DFT results

| formula | space group | case | method | remark | result |
|---|---|---|---|---|---|
| O_i defect in amorphous In-Ga-Zn oxide, cation ratio In:Ga:Zn = 5:1:6 | - | at a site where it rests at charge 0 as a peroxide ion, with O bonded to Zn at 2.04 Å, In at 2.22 Å, and O bonded to In at 2.36 Å, In at 2.44 Å, In at 2.47 Å, Fermi level at the conduction band minimum, against ½O2 | HISS | a learned potential made the glass; not checked against measurements, and a related check on crystals missed; a single hole may be bound too weakly; one site in one model; includes a lasting rearrangement of the glass | formation energy (charge -1) 0.05 eV |
| Cu | Fm-3m | (111) cleavage through a layer of substitutional S on Cu sites, 4.52 S per nm² or 1 per 4 primitive cells of the plane, neutral cell, cut between atomic planes 2.06 Å apart | r2SCAN+rVV10 on r2SCAN geometries | not checked against measurements | relaxed work of separation (both faces together) 2.63 J/m² |